Relaxed structures from a DFT study of interstitial Fe in InAl7N8 (Cm)

They can include metastable forms and reference structures, such as a clean host or a free molecule. Learned potentials proposed many of the starting structures, and made any amorphous part.

A periodic cell (Al28FeIn4N32, charge -1, atomic moments summing to 1.2 μB), relaxed in r2SCAN with forces of up to 0.23 eV/Å left:
65
Lattice="-5.0701 6.3149 5.4776 5.0701 6.3149 -5.4776 -5.1002 6.3149 -5.4806" pbc="T T T"
Al -0.014 11.054 -8.291
N -0.587 9.444 -7.581
Al -2.435 9.442 -7.466
Al 2.52 9.445 -7.384
Al -2.523 12.592 -7.294
N -0.609 12.553 -7.257
Al -2.649 15.759 -7.254
In -0.094 9.444 -5.55
N -2.964 6.317 -5.461
Al -0.066 6.288 -5.454
N -2.656 9.445 -5.539
N -2.963 12.574 -5.459
Al -0.065 12.6 -5.453
N 2.186 9.443 -5.437
N -3.179 15.759 -5.424
N -5.705 14.205 -4.566
N -5.706 17.31 -4.566
Al -2.485 7.881 -4.535
Al -2.485 11.009 -4.535
Al -2.573 14.166 -4.538
Al 2.266 7.748 -4.42
N -0.564 7.753 -4.428
N -0.564 11.135 -4.427
N -6.099 7.792 -4.159
N -6.1 11.093 -4.158
N 1.947 4.75 -2.791
Al -0.023 4.765 -2.778
Al -5.084 14.148 -2.813
N -3.204 4.719 -2.739
N -3.22 7.886 -2.74
N -3.22 11.003 -2.74
N -3.203 14.17 -2.738
N 1.793 7.847 -2.59
Al -5.138 7.855 -2.623
Al -0.076 7.858 -2.639
Al -5.139 11.031 -2.623
Al -0.076 11.031 -2.638
N -0.7 3.131 -2.137
N -0.768 6.283 -1.961
N -0.767 12.608 -1.959
N -5.812 9.443 -1.885
Al -2.633 6.283 -1.842
Al -2.549 9.444 -1.839
N -0.654 9.444 -1.802
Al -7.592 12.609 -1.818
N -5.679 12.649 -1.781
Al -2.633 12.605 -1.842
Fe 0.689 3.14 -0.849
In 0.021 0.259 -0.026
In 0.021 5.993 -0.029
N -3.221 6.32 -0.016
N -2.953 9.444 -0.001
Al -0.025 9.443 0.027
N -3.222 12.566 -0.016
In -5.063 9.442 0.069
Al -0.871 3.128 0.527
Al -2.478 7.838 0.887
Al -7.644 11.038 0.938
Al -2.479 11.049 0.888
N -5.769 7.726 0.972
N -5.77 11.161 0.97
Al -2.804 4.823 1.058
Al -5.091 7.811 2.701
N -3.121 7.822 2.686
N -3.277 4.725 2.888

A periodic cell (Al28FeIn4N32, charge +1, atomic moments summing to 2.9 μB), relaxed in r2SCAN with forces of up to 0.15 eV/Å left:
65
Lattice="-5.0701 6.3149 5.4776 5.0701 6.3149 -5.4776 -5.1002 6.3149 -5.4806" pbc="T T T"
Al 0 11.062 -8.254
Al -2.339 9.446 -7.523
N -0.525 9.444 -7.514
Al 2.415 9.445 -7.386
Al -2.525 12.587 -7.284
N -0.615 12.585 -7.281
Al -2.65 15.759 -7.273
Fe -4.261 9.445 -6.335
N -2.981 6.312 -5.458
In -5.094 6.376 -5.472
N -2.658 9.445 -5.469
In -0.096 9.443 -5.473
In -5.095 12.513 -5.473
N -2.982 12.578 -5.458
Al -0.062 12.63 -5.457
N 2.132 9.443 -5.439
N -3.193 15.759 -5.436
Al -2.459 7.836 -4.498
Al -2.459 11.054 -4.498
Al -2.573 14.178 -4.543
N -5.755 14.263 -4.498
N -5.755 17.256 -4.499
N -0.568 7.716 -4.427
Al 2.303 7.72 -4.43
N -0.57 11.171 -4.426
N -6.003 7.855 -4.328
N -5.996 11.026 -4.334
Al -0.052 4.776 -2.763
Al -5.07 14.141 -2.776
N -3.192 4.728 -2.74
N 1.917 4.714 -2.75
Al -5.144 7.875 -2.694
N -3.217 7.885 -2.744
Al -0.052 7.851 -2.651
Al -5.143 11.011 -2.696
N -3.217 11.003 -2.744
Al -0.052 11.037 -2.651
N -3.192 14.161 -2.74
N 1.829 7.831 -2.62
N -0.734 3.129 -1.867
N -0.752 6.282 -1.936
N -5.828 9.444 -1.944
N -0.753 12.607 -1.935
Al -2.631 6.299 -1.833
Al -2.539 9.444 -1.844
N -0.631 9.444 -1.805
Al -7.597 12.616 -1.808
N -5.687 12.616 -1.807
Al -2.633 12.59 -1.833
N -3.215 6.336 -0.004
In -5.078 9.444 0.002
N -2.974 9.444 -0.013
Al -0.038 9.445 0.037
Al -5.134 12.571 0.018
N -3.218 12.55 -0.006
Al -1.052 3.124 0.291
Al -2.526 7.866 0.901
Al -7.644 11.026 0.934
Al -2.527 11.022 0.9
Al -2.76 4.85 1.047
N -5.772 7.763 0.995
N -5.773 11.124 0.995
Al -5.124 7.799 2.715
N -3.155 7.863 2.73
N -3.24 4.741 2.856

A periodic cell (Al28FeIn4N32, charge +1, net moment 3 μB), relaxed in HSE06:
65
Lattice="-5.0701 6.3149 5.4776 5.0701 6.3149 -5.4776 -5.1002 6.3149 -5.4806" pbc="T T T"
Al -0.069 11.049 -8.2
N -0.76 9.507 -7.425
Al -2.649 9.502 -7.311
Al 2.494 9.503 -7.333
Al -2.584 12.634 -7.288
Al -2.664 15.82 -7.286
N -0.666 12.593 -7.243
N -3.023 6.328 -5.465
N -3.16 9.504 -5.482
In -0.026 9.502 -5.48
N 2.1 9.502 -5.475
N -3.022 12.677 -5.465
N 1.892 6.346 -5.44
Al -0.049 6.354 -5.415
Al -0.048 12.65 -5.414
Al -5.14 15.816 -5.417
N -3.196 15.816 -5.437
Al -2.517 7.857 -4.547
Al 2.486 7.92 -4.508
Al -2.518 11.145 -4.548
Al -2.58 14.243 -4.519
N -5.786 14.343 -4.457
N -5.785 17.291 -4.46
N -0.664 7.82 -4.444
N -5.789 8.032 -4.446
N -5.789 10.976 -4.446
N -0.664 11.183 -4.445
Fe -4.12 9.497 -3.663
N -3.23 4.753 -2.714
Al -0.055 4.793 -2.742
N 1.853 4.777 -2.709
N -3.207 7.908 -2.673
Al -0.038 7.905 -2.696
N 1.882 7.902 -2.693
N -3.212 11.099 -2.678
Al -0.039 11.1 -2.698
Al -5.139 14.278 -2.718
N -3.23 14.251 -2.713
Al -5.244 7.815 -2.635
Al -5.238 11.189 -2.636
N -5.826 9.502 -1.953
N -0.66 3.186 -1.889
N -0.741 6.338 -1.945
N -0.739 12.667 -1.944
Al -2.627 6.325 -1.81
N -0.591 9.503 -1.79
Al -7.649 12.683 -1.81
N -5.731 12.728 -1.768
Al -2.625 12.679 -1.809
Al -2.482 9.502 -1.743
Al -0.248 3.19 -0.093
In -0.02 0.03 0.011
N -3.177 6.343 0.038
In -0.02 6.347 0.007
In -5.097 9.504 0.007
N -2.997 9.502 0.042
Al -2.583 4.77 0.97
N -5.772 7.811 0.997
Al -2.563 7.921 0.972
Al -7.65 11.075 0.958
Al -2.562 11.084 0.971
N -5.771 11.195 1
Al -5.124 7.897 2.732
N -3.191 4.791 2.783
N -3.216 7.91 2.77

A periodic cell (Al28FeIn4N32, net moment 2 μB), relaxed in HSE06 with forces of up to 0.11 eV/Å left:
65
Lattice="-5.0701 6.3149 5.4776 5.0701 6.3149 -5.4776 -5.1002 6.3149 -5.4806" pbc="T T T"
Al -0.013 11.064 -8.277
Al -2.4 9.473 -7.492
N -0.558 9.454 -7.535
Al 2.453 9.438 -7.379
Al -2.523 12.59 -7.296
N -0.612 12.582 -7.272
Al -2.645 15.763 -7.268
N -2.97 6.299 -5.458
In -5.083 6.466 -5.489
N -2.677 9.427 -5.503
In -0.109 9.438 -5.5
In -5.088 12.462 -5.473
N -2.981 12.571 -5.463
Al -0.065 12.624 -5.454
Al -5.125 15.767 -5.452
N 2.137 9.457 -5.432
N -3.178 15.759 -5.433
Al -2.469 7.848 -4.52
Al -2.484 11.017 -4.529
N -5.728 14.25 -4.534
Al -2.574 14.169 -4.54
N -5.717 17.295 -4.545
N -0.566 7.726 -4.426
Al 2.294 7.739 -4.422
N -0.577 11.154 -4.436
N -6.036 7.857 -4.273
N -6.045 11.073 -4.27
N 1.955 4.754 -2.798
N -3.224 11.003 -2.751
Al -5.091 14.152 -2.791
N -3.2 4.717 -2.734
Al -0.011 4.734 -2.727
Al -5.145 7.874 -2.671
N -3.216 7.879 -2.745
Al -5.149 11.026 -2.67
Al -0.07 11.034 -2.652
N -3.208 14.166 -2.74
Al -0.061 7.838 -2.646
N 1.816 7.843 -2.605
N -0.731 3.109 -1.926
N -0.747 6.262 -1.93
Al -2.543 9.444 -1.854
N -5.816 9.451 -1.914
N -0.76 12.599 -1.94
Al -2.628 6.288 -1.838
N -0.637 9.437 -1.809
Al -7.592 12.625 -1.813
N -5.68 12.63 -1.785
Al -2.636 12.594 -1.842
Fe 0.771 2.997 -0.851
N -3.218 6.337 -0.012
In -5.063 9.443 0.031
N -2.962 9.452 -0.021
Al -5.131 12.571 0.038
N -3.214 12.567 -0.015
Al -1.003 3.159 0.351
Al -2.502 7.867 0.889
Al -7.634 11.026 0.946
Al -2.492 11.042 0.882
N -5.77 7.754 0.995
N -5.757 11.123 1.018
Al -2.791 4.856 1.062
Al -5.103 7.798 2.722
N -3.124 7.846 2.691
N -3.262 4.74 2.878

A periodic cell (Al28FeIn4N32, charge -1, net moment 1 μB), relaxed in HSE06:
65
Lattice="-5.0701 6.3149 5.4776 5.0701 6.3149 -5.4776 -5.1002 6.3149 -5.4806" pbc="T T T"
Al -0.008 11.074 -8.299
N -0.563 9.463 -7.571
Al -2.41 9.485 -7.467
Al 2.494 9.44 -7.377
Al -2.526 12.597 -7.292
N -0.611 12.567 -7.255
Al -2.649 15.762 -7.258
N -2.947 6.289 -5.456
N -2.624 9.436 -5.533
In -0.108 9.436 -5.533
In -5.096 12.428 -5.474
N -2.991 12.564 -5.458
Al -0.058 12.602 -5.45
N 2.167 9.451 -5.435
N -3.18 15.754 -5.425
N -5.7 17.344 -4.573
Al -2.494 7.867 -4.536
Al -2.489 10.999 -4.537
N -5.723 14.25 -4.548
Al -2.57 14.161 -4.539
N -0.567 7.738 -4.423
Al 2.267 7.756 -4.416
N -0.569 11.137 -4.438
N -6.103 7.823 -4.172
N -6.058 11.088 -4.228
N 1.951 4.762 -2.789
Al -5.088 14.162 -2.803
N -3.198 4.719 -2.737
Al -0.018 4.722 -2.75
N -3.217 7.879 -2.734
N -3.233 10.994 -2.75
Al -0.075 11.024 -2.653
N -3.209 14.166 -2.744
Al -0.078 7.838 -2.64
N 1.79 7.848 -2.584
Al -5.147 7.868 -2.637
Al -5.151 11.029 -2.648
N -0.72 3.117 -2.058
N -0.791 12.572 -1.968
N -0.749 6.253 -1.932
N -5.815 9.454 -1.885
Al -2.627 6.282 -1.837
Al -2.55 9.444 -1.844
N -0.65 9.434 -1.804
Al -7.6 12.625 -1.81
N -5.682 12.647 -1.791
Al -2.647 12.59 -1.847
Fe 0.761 2.904 -0.867
In 0.031 0.292 -0.052
N -3.212 6.332 -0.008
N -2.957 9.459 -0.005
Al -0.029 9.474 0.029
Al -5.144 12.589 0.031
N -3.228 12.574 -0.017
In -5.062 9.442 0.06
Al -0.879 3.129 0.436
Al -2.498 7.866 0.9
Al -7.632 11.029 0.944
Al -2.476 11.066 0.885
N -5.766 7.731 0.976
N -5.755 11.141 0.995
Al -2.781 4.828 1.053
Al -5.124 7.793 2.722
N -3.129 7.848 2.698
N -3.266 4.732 2.876

A periodic cell (Al28FeIn4N32, charge +4, net moment 2 μB), relaxed in HSE06 with forces of up to 0.10 eV/Å left:
65
Lattice="-5.0701 6.3149 5.4776 5.0701 6.3149 -5.4776 -5.1002 6.3149 -5.4806" pbc="T T T"
Al 0.062 11.115 -8.172
N -0.804 9.459 -7.524
Al -2.487 12.644 -7.298
N -0.591 12.616 -7.292
Al -2.59 15.774 -7.325
Al -2.877 9.459 -7.068
In -5.076 6.326 -5.49
N -2.985 6.305 -5.463
Al -0.073 6.341 -5.456
N 1.875 6.423 -5.518
In 0.001 9.459 -5.465
N 2.099 9.459 -5.504
In -5.076 12.592 -5.49
N -2.985 12.613 -5.463
Al -0.073 12.577 -5.456
Al -5.005 15.774 -5.541
N -3.12 15.774 -5.466
Al -5.176 9.459 -5.367
N -3.23 9.459 -5.307
N -0.686 7.794 -4.477
Al -2.556 7.869 -4.455
Al 2.534 7.919 -4.518
Al -2.555 11.049 -4.454
N -0.686 11.125 -4.477
Al -2.504 14.197 -4.546
N -5.763 7.955 -4.434
N -5.763 10.962 -4.434
N -5.819 14.382 -4.43
N -5.819 17.166 -4.43
Fe -6.838 15.774 -3.598
N 1.986 4.671 -2.761
N -3.148 4.693 -2.745
Al -0.024 4.732 -2.731
Al -5.081 7.905 -2.696
Al 0.001 7.863 -2.736
N 1.908 7.854 -2.72
Al -5.081 11.013 -2.696
Al 0.001 11.055 -2.736
Al -5.009 14.118 -2.694
N -3.148 14.225 -2.745
N -3.166 7.896 -2.644
N -3.166 11.022 -2.644
Al -2.572 6.276 -1.853
N -0.679 6.299 -1.95
N -5.768 9.459 -1.94
Al -2.572 12.642 -1.853
N -0.678 12.619 -1.95
Al -2.465 3.144 -1.835
N -0.511 3.145 -1.79
Al -2.448 9.459 -1.807
N -0.551 9.459 -1.819
Al -7.556 12.589 -1.82
N -5.661 12.617 -1.814
N -3.195 6.18 -0.04
In -5.074 9.459 0
N -2.886 9.459 0.166
Al -2.686 7.648 0.843
Al -2.686 11.271 0.843
Al -7.574 11.036 0.932
Al -2.535 4.684 0.96
N -5.684 7.758 1.003
N -5.684 11.16 1.002
Al -5.094 7.871 2.747
N -3.085 7.932 2.716
N -3.161 4.75 2.758

A periodic cell (Al28FeIn4N32, charge -2, net moment 2 μB), relaxed in HSE06:
65
Lattice="-5.0701 6.3149 5.4776 5.0701 6.3149 -5.4776 -5.1002 6.3149 -5.4806" pbc="T T T"
Al -0.022 11.062 -8.321
N -0.591 9.443 -7.602
Al -2.449 9.442 -7.469
Al 2.508 9.444 -7.376
N -0.602 12.549 -7.252
Al -2.518 12.59 -7.291
Al -2.648 15.758 -7.245
In -0.11 9.445 -5.571
N -2.918 6.29 -5.452
N -2.655 9.447 -5.544
N -2.917 12.6 -5.451
Al -5.116 15.759 -5.456
Al -0.077 6.283 -5.444
N 2.155 9.441 -5.429
Al -0.075 12.606 -5.44
N -3.164 15.759 -5.416
Al -2.493 7.878 -4.551
N -5.669 14.169 -4.608
N -5.669 17.348 -4.608
Al -2.489 11.013 -4.549
Al -2.551 14.171 -4.525
Al 2.235 7.742 -4.406
N -0.557 7.765 -4.435
N -0.556 11.124 -4.434
N -6.144 7.787 -4.121
N -6.135 11.089 -4.128
N 1.981 4.756 -2.819
Al -5.091 14.14 -2.844
N -3.214 4.715 -2.737
Al -0.008 4.761 -2.732
N -3.235 7.89 -2.75
N -3.234 10.998 -2.75
N -3.213 14.174 -2.736
N 1.773 7.847 -2.57
Al -5.154 7.855 -2.613
Al -0.094 7.856 -2.637
Al -5.152 11.03 -2.615
Al -0.091 11.033 -2.636
N -0.728 3.133 -2.13
N -0.8 6.3 -1.974
N -0.798 12.59 -1.973
N -5.806 9.443 -1.851
Al -2.648 6.286 -1.849
Al -2.554 9.444 -1.849
N -0.661 9.445 -1.806
Al -7.588 12.612 -1.813
Al -2.647 12.602 -1.848
N -5.672 12.651 -1.778
Fe 0.652 3.135 -0.834
In 0.061 0.388 -0.075
In 0.061 5.875 -0.076
N -3.228 6.318 -0.02
N -2.931 9.444 -0.009
N -3.231 12.567 -0.021
In -5.034 9.445 0.096
Al -0.914 3.12 0.55
Al -2.441 7.825 0.865
Al -2.441 11.062 0.866
N -5.74 7.737 1
Al -7.623 11.032 0.952
N -5.742 11.153 0.996
Al -2.828 4.826 1.069
N -3.087 7.815 2.657
Al -5.075 7.817 2.75
N -3.294 4.725 2.905

A periodic cell (Al28FeIn4N32, charge -1, net moment 3 μB), relaxed in HSE06 with forces of up to 0.13 eV/Å left:
65
Lattice="-5.0701 6.3149 5.4776 5.0701 6.3149 -5.4776 -5.1002 6.3149 -5.4806" pbc="T T T"
Al -0.02 11.071 -8.31
N -0.566 9.449 -7.577
Al -2.414 9.458 -7.505
Al 2.439 9.443 -7.375
Al -2.509 12.59 -7.294
N -0.599 12.579 -7.267
Al -2.644 15.76 -7.258
In -5.03 6.591 -5.525
N -2.651 9.445 -5.516
In -0.134 9.441 -5.536
In -5.042 12.328 -5.514
N -2.919 12.604 -5.455
Al -5.113 15.765 -5.457
N 2.104 9.447 -5.431
Al -0.077 12.638 -5.438
N -3.164 15.757 -5.426
N -5.686 14.199 -4.586
N -5.68 17.336 -4.593
Al -2.479 7.849 -4.541
Al -2.474 11.034 -4.537
Al -2.552 14.18 -4.522
N -0.557 7.738 -4.432
Al 2.228 7.724 -4.408
N -0.557 11.148 -4.437
N -6.119 7.84 -4.217
N -6.098 11.048 -4.232
N 1.992 4.76 -2.825
N -3.231 7.886 -2.76
N -3.235 10.997 -2.763
Al -5.094 14.139 -2.827
N -3.212 4.716 -2.734
Al 0.009 4.742 -2.682
Al -5.16 7.874 -2.665
Al -5.16 11.014 -2.664
N -3.216 14.173 -2.737
Al -0.084 7.845 -2.639
N 1.787 7.839 -2.577
Al -0.082 11.039 -2.643
N -0.797 12.586 -1.955
N -0.76 3.121 -1.903
N -0.782 6.285 -1.948
N -5.811 9.445 -1.879
Al -2.545 9.444 -1.863
Al -2.644 6.291 -1.845
N -0.644 9.443 -1.813
Al -7.583 12.621 -1.815
N -5.672 12.626 -1.796
Al -2.654 12.594 -1.846
Fe 0.744 3.095 -0.812
N -3.23 6.333 -0.02
N -2.93 9.449 -0.026
N -7.964 12.584 0.023
Al -5.161 12.561 0.041
N -3.24 12.559 -0.024
In -5.032 9.442 0.059
Al -1.054 3.125 0.386
Al -2.46 7.844 0.863
Al -2.455 11.058 0.858
N -5.743 7.769 1.038
Al -7.613 11.016 0.958
N -5.734 11.109 1.049
Al -2.829 4.85 1.067
N -3.088 7.833 2.659
Al -5.077 7.809 2.787
N -3.277 4.737 2.894

A periodic cell (Al28FeIn4N32, charge +4, net moment 2 μB), relaxed in DD-RSH-CAM:
65
Lattice="-5.0701 6.3149 5.4776 5.0701 6.3149 -5.4776 -5.1002 6.3149 -5.4806" pbc="T T T"
Al 0.066 11.109 -8.163
N -0.785 9.459 -7.514
Al -2.483 12.645 -7.299
N -0.589 12.617 -7.292
Al -2.587 15.774 -7.327
Al -2.864 9.459 -7.065
In -5.069 6.344 -5.5
N -2.98 6.306 -5.463
Al -0.078 6.342 -5.455
N 1.872 6.425 -5.518
In 0.001 9.459 -5.46
N 2.101 9.459 -5.5
In -5.069 12.574 -5.5
N -2.98 12.612 -5.463
Al -0.078 12.576 -5.455
Al -5 15.774 -5.546
N -3.117 15.774 -5.467
Al -5.176 9.459 -5.367
N -3.23 9.459 -5.309
N -0.686 7.791 -4.472
Al -2.552 7.869 -4.454
Al 2.535 7.921 -4.518
Al -2.552 11.049 -4.454
N -0.686 11.127 -4.472
Al -2.505 14.193 -4.543
N -5.764 7.959 -4.432
N -5.764 10.958 -4.432
N -5.809 14.367 -4.436
N -5.81 17.18 -4.436
N 1.974 4.679 -2.756
N -3.145 4.696 -2.742
Al -0.029 4.733 -2.732
Al -5.082 7.905 -2.696
Al 0.002 7.86 -2.735
N 1.909 7.855 -2.721
Al -5.081 11.013 -2.696
Al 0.002 11.058 -2.735
Al -5.004 14.124 -2.685
N -3.145 14.222 -2.742
N -3.166 7.897 -2.646
N -3.166 11.021 -2.646
N -0.683 6.3 -1.953
N -0.683 12.618 -1.953
Al -2.574 6.277 -1.853
N -5.768 9.459 -1.945
Al -2.573 12.641 -1.853
Al -2.468 3.144 -1.832
N -0.514 3.145 -1.79
Al -2.447 9.459 -1.811
N -0.55 9.459 -1.82
Al -7.553 12.588 -1.821
N -5.658 12.616 -1.815
N -3.198 6.178 -0.04
In -5.084 9.459 -0.001
N -2.891 9.459 0.159
Al -2.695 7.639 0.843
Al -2.695 11.279 0.843
Al -7.576 11.04 0.935
Al -2.535 4.682 0.96
N -5.687 7.756 1.003
N -5.687 11.162 1.003
Fe -1.752 9.459 1.872
Al -5.099 7.871 2.746
N -3.097 7.924 2.722
N -3.161 4.749 2.757

A periodic cell (Al28FeIn4N32, charge +1, net moment 3 μB), relaxed in DD-RSH-CAM with forces of up to 0.12 eV/Å left:
65
Lattice="-5.0701 6.3149 5.4776 5.0701 6.3149 -5.4776 -5.1002 6.3149 -5.4806" pbc="T T T"
Al -0.069 11.049 -8.2
N -0.757 9.507 -7.428
Al -2.646 9.502 -7.31
Al 2.495 9.503 -7.333
Al -2.583 12.635 -7.287
Al -2.663 15.82 -7.286
N -0.665 12.596 -7.245
N -3.022 6.328 -5.465
N -3.155 9.504 -5.483
In -0.029 9.502 -5.479
N 2.1 9.502 -5.475
N -3.021 12.676 -5.465
N 1.893 6.345 -5.44
Al -0.049 6.353 -5.414
Al -0.048 12.652 -5.413
Al -5.14 15.816 -5.415
N -3.194 15.816 -5.436
Al -2.514 7.854 -4.547
Al 2.486 7.92 -4.509
Al -2.516 11.148 -4.549
Al -2.578 14.242 -4.519
N -5.786 14.345 -4.455
N -5.786 17.288 -4.459
N -0.664 7.816 -4.444
N -5.792 8.032 -4.447
N -5.791 10.976 -4.447
N -0.664 11.187 -4.446
Fe -4.141 9.498 -3.661
N -3.229 4.753 -2.714
Al -0.055 4.793 -2.742
N 1.854 4.776 -2.708
N -3.206 7.907 -2.674
Al -0.038 7.905 -2.699
N 1.882 7.903 -2.694
N -3.211 11.1 -2.679
Al -0.04 11.1 -2.7
Al -5.139 14.279 -2.718
N -3.229 14.25 -2.712
Al -5.246 7.817 -2.637
Al -5.241 11.187 -2.638
N -5.826 9.502 -1.953
N -0.661 3.186 -1.887
N -0.74 6.338 -1.948
N -0.737 12.667 -1.946
Al -2.625 6.326 -1.811
N -0.592 9.503 -1.79
Al -7.648 12.682 -1.809
N -5.731 12.726 -1.77
Al -2.622 12.678 -1.81
Al -2.482 9.502 -1.74
Al -0.251 3.19 -0.091
In -0.023 0.028 0.011
N -3.175 6.344 0.038
In -0.023 6.349 0.006
In -5.099 9.504 0.009
N -2.996 9.502 0.043
Al -2.582 4.77 0.969
N -5.772 7.808 1
Al -2.561 7.923 0.973
Al -7.648 11.076 0.957
Al -2.561 11.081 0.972
N -5.771 11.197 1.003
Al -5.124 7.896 2.733
N -3.191 4.791 2.782
N -3.215 7.911 2.771

A periodic cell (Al28FeIn4N32, net moment 2 μB), relaxed in DD-RSH-CAM:
65
Lattice="-5.0701 6.3149 5.4776 5.0701 6.3149 -5.4776 -5.1002 6.3149 -5.4806" pbc="T T T"
Al -0.006 11.059 -8.271
Al -2.378 9.465 -7.481
N -0.547 9.451 -7.537
Al 2.45 9.443 -7.386
Al -2.526 12.586 -7.29
N -0.612 12.582 -7.275
Al -2.65 15.762 -7.268
Fe -4.315 9.344 -6.323
N -2.972 6.3 -5.456
In -5.088 6.451 -5.485
N -2.626 9.435 -5.507
In -0.111 9.441 -5.498
In -5.096 12.468 -5.474
N -2.985 12.574 -5.461
Al -0.064 12.624 -5.454
N 2.141 9.451 -5.431
N -3.181 15.756 -5.433
Al -2.466 7.851 -4.525
Al -2.475 11.023 -4.53
Al -2.565 14.167 -4.541
N -5.733 14.254 -4.525
N -5.726 17.286 -4.532
N -0.565 7.721 -4.427
Al 2.294 7.73 -4.42
N -0.57 11.161 -4.433
N -6.043 7.852 -4.277
N -6.042 11.062 -4.277
N 1.947 4.738 -2.78
N -3.221 11.001 -2.75
Al -5.082 14.155 -2.787
N -3.197 4.724 -2.742
Al -0.029 4.737 -2.737
Al -0.063 7.84 -2.651
Al -5.15 7.876 -2.68
N -3.216 7.881 -2.746
Al -5.151 11.019 -2.676
Al -0.067 11.039 -2.654
N -3.203 14.163 -2.744
N 1.813 7.838 -2.606
N -0.743 3.117 -1.935
N -0.749 6.268 -1.935
N -5.822 9.448 -1.918
N -0.761 12.601 -1.942
Al -2.628 6.292 -1.839
Al -2.544 9.443 -1.848
N -0.637 9.441 -1.809
Al -7.595 12.625 -1.807
N -5.682 12.627 -1.793
Al -2.636 12.591 -1.843
N -3.218 6.339 -0.009
In -5.071 9.444 0.026
N -2.966 9.449 -0.016
Al -0.03 9.452 0.032
Al -5.132 12.574 0.032
N -3.216 12.559 -0.012
Al -1.019 3.148 0.353
Al -2.506 7.87 0.898
Al -7.628 11.029 0.94
Al -2.502 11.033 0.893
N -5.763 7.752 0.994
N -5.755 11.128 1.008
Al -2.781 4.856 1.059
Al -5.116 7.808 2.725
N -3.129 7.852 2.703
N -3.259 4.742 2.87

A periodic cell (Al28FeIn4N32, charge -1, net moment 1 μB), relaxed in DD-RSH-CAM with forces of up to 0.11 eV/Å left:
65
Lattice="-5.0701 6.3149 5.4776 5.0701 6.3149 -5.4776 -5.1002 6.3149 -5.4806" pbc="T T T"
Al -0.014 11.069 -8.303
N -0.541 9.445 -7.578
Al -2.37 9.446 -7.507
Al 2.439 9.443 -7.395
Al -2.515 12.582 -7.284
N -0.601 12.578 -7.267
Al -2.646 15.758 -7.253
Fe -4.328 9.445 -6.304
In -5.054 6.565 -5.525
N -2.604 9.444 -5.524
In -0.119 9.444 -5.531
In -5.051 12.322 -5.526
Al -5.121 15.759 -5.454
N -2.915 6.283 -5.449
N 2.114 9.445 -5.438
N -2.916 12.603 -5.449
Al -0.072 12.632 -5.437
N -3.169 15.758 -5.422
N -5.697 14.198 -4.577
N -5.696 17.318 -4.575
Al -2.462 7.851 -4.537
Al -2.463 11.034 -4.537
Al -2.543 14.176 -4.526
N -0.549 7.738 -4.434
Al 2.246 7.723 -4.408
N -0.552 11.149 -4.434
N -6.108 7.844 -4.216
N -6.1 11.039 -4.221
N 1.982 4.735 -2.8
N -3.234 7.895 -2.76
N -3.234 10.995 -2.761
Al -5.086 14.135 -2.826
N -3.213 4.725 -2.745
Al -0.035 4.751 -2.682
Al -5.163 7.877 -2.662
Al -5.164 11.012 -2.662
N -3.215 14.162 -2.744
N 1.791 7.835 -2.585
Al -0.081 7.851 -2.643
Al -0.08 11.039 -2.646
N -0.779 3.127 -1.982
N -0.803 6.309 -1.962
N -0.802 12.581 -1.963
N -5.816 9.443 -1.878
Al -2.548 9.446 -1.854
Al -2.652 6.298 -1.849
N -0.646 9.445 -1.812
Al -7.589 12.622 -1.806
N -5.676 12.627 -1.793
Al -2.654 12.589 -1.849
N -3.227 6.333 -0.014
N -2.941 9.444 -0.019
Al -5.145 12.568 0.038
N -3.231 12.555 -0.015
In -5.045 9.444 0.068
Al -1.055 3.127 0.39
Al -2.47 7.847 0.876
Al -2.469 11.042 0.876
N -5.736 7.759 1.029
Al -7.611 11.025 0.952
N -5.737 11.128 1.031
Al -2.818 4.851 1.071
N -3.091 7.841 2.681
Al -5.108 7.822 2.79
N -3.276 4.738 2.893

A periodic cell (Al28FeIn4N32, charge -2, net moment 2 μB), relaxed in DD-RSH-CAM with forces of up to 0.11 eV/Å left:
65
Lattice="-5.0701 6.3149 5.4776 5.0701 6.3149 -5.4776 -5.1002 6.3149 -5.4806" pbc="T T T"
N -1.188 13.997 -9.493
Al 0.002 11.073 -8.326
N -0.535 9.447 -7.625
Al -2.367 9.485 -7.49
Al 2.528 9.45 -7.397
Al -2.507 12.609 -7.296
N -0.585 12.53 -7.223
Al -2.652 15.759 -7.243
N -2.5 9.492 -5.581
In -0.121 9.452 -5.563
N -2.902 6.291 -5.46
N -2.936 12.598 -5.459
Al -5.125 15.772 -5.451
N 2.161 9.416 -5.437
Al -0.041 12.594 -5.434
N -3.17 15.765 -5.413
Al -2.514 7.899 -4.57
N -5.698 14.186 -4.587
N -5.683 17.348 -4.597
Al -2.446 11.038 -4.547
Al -2.548 14.17 -4.541
Al 2.156 7.71 -4.375
N -0.553 7.755 -4.43
N -0.524 11.141 -4.414
N -6.092 11.008 -4.185
Al -0.036 4.772 -2.785
N 1.965 4.76 -2.797
N -3.227 10.995 -2.756
Al -5.064 14.144 -2.845
N -3.194 14.167 -2.75
N -3.202 4.731 -2.742
N -3.228 7.893 -2.737
Al -5.163 7.839 -2.601
Al -0.121 7.859 -2.626
Al -5.15 11.012 -2.643
Al -0.074 11.044 -2.627
N 1.723 7.856 -2.533
N -0.731 3.161 -2.246
N -0.791 6.285 -1.959
N -0.803 12.588 -1.973
N -5.808 9.441 -1.855
Al -2.639 6.289 -1.842
Al -2.557 9.452 -1.837
N -0.668 9.456 -1.799
Al -7.598 12.625 -1.806
N -5.681 12.649 -1.821
Al -2.646 12.596 -1.847
Fe 0.716 3.058 -0.799
In 0.041 0.424 -0.049
In 0.035 5.954 -0.04
N -3.2 6.32 0.005
N -2.941 9.451 0.005
Al -5.174 12.606 0.001
N -3.262 12.557 -0.031
In -5.047 9.451 0.094
Al -0.968 2.976 0.601
Al -2.472 7.85 0.899
Al -7.619 11.045 0.943
Al -2.453 11.077 0.872
N -5.744 7.723 0.964
N -5.746 11.172 0.959
Al -2.791 4.802 1.058
Al -5.141 7.814 2.715
N -3.126 7.871 2.717
N -3.27 4.735 2.889
